MACE-MPA-0 (machine-learned potential) predicts that ScTlSe₂O₈ (P3̄m1, trigonal) has a formation enthalpy of -1.49 eV/atom.

MACE-MPA-0 (machine-learned potential) predicts that SrSnSb₂O₈ (C2/m, monoclinic) has a formation enthalpy of -1.76 eV/atom.

r2SCAN+D3(BJ) gives NbW3S3Se5 (P3m1) a formation enthalpy of -0.82 eV/atom.

r2SCAN predicts that NiAgCuAl (Pmmm, orthorhombic) has a formation enthalpy of -0.13 eV/atom.

r2SCAN gives Cu₅Si (P6̄2m, hexagonal) a formation enthalpy of -0.05 eV/atom.

PET-OMat-S (machine-learned potential) gives Mg₂Pb₃S₃Se₂ (R3̄m, rhombohedral) a formation enthalpy of -0.82 eV/atom.

r2SCAN gives anatase-type SnO₂ (I4₁/amd, tetragonal) a formation enthalpy of -1.81 eV/atom. When SnO2 (P42/mnm) is measured, the formation enthalpy is -590 kJ/mol, or -2.04 eV/atom.

r2SCAN predicts that MnCo2Ga3 (P4/mmm) has a formation enthalpy of -0.20 eV/atom.